Simulation summary

Crystal & Case & Method & Remark & Decadic logarithm of the 200 °C rate coefficient in s⁻¹ & Decadic logarithm of the 300 °C rate coefficient in s⁻¹ & Decadic logarithm of the 400 °C rate coefficient in s⁻¹ \\
\hline
outward diffusion of H at the Ru(10-10) surface & the most weakly bound atom of an adsorbed layer of 10.1 H atoms/nm² (7 per cell), with the others left on the surface, from its most stable site 2.15 to 4.3 Å deep to that up to 2.15 Å deep, no tunneling & RPBE + harmonic transition-state theory on rescaled rev-vdW-DF2 geometries and vibrations & not checked against measurements; the saddle leads to a state with another adatom moved & 4.8 & 6.2 & 7.2 \\